When Ag2Au2SnGeO4 (space group P-1) (2/2 superlattice) is calculated with DFT-r2SCAN, the mean separation ⟨d⟩ between tin and its 2 closest neighbors is 2.130 Å.